Simulation summary

formula & space group & experiment & theory & result \\
\hline
K3CrS4 & Fmm2 & - & r2SCAN+rVV10 & shortest Cr–S bond length 2.12 angstrom; shortest K–S bond length 3.06 angstrom \\
CuC10N2H6Br6 & P-1 & - & hybrid DFT (HSE06) & computed smallest direct band-gap energy Eg,dir 2.99 eV \\
NiRhGa2 & P4/mmm & - & DFT (r2SCAN) & mean Bader basin volume V_Bader of Ni 12.1 Å3; mean Bader basin volume V_Bader of Rh 16.2 Å3; mean Bader basin volume V_Bader of Ga 11.3 Å3 \\
alpha-manganese(II) telluride & P63/mmc & bulk modulus = 54 GPa & r2SCAN+rVV10 & B0 56 GPa \\